At the PBE+D3(BJ) level, Zn substituting for Ga (site 7 of 8) in Ga8Te4Se3S (P3m1) (3.12% Zn) shows an a of 3.918 Å, a c lattice constant of 32.06 Å, a mean dopant-site bond length (CN = 4) of 2.561 Å and a relative change in volume per atom of -0.610 %.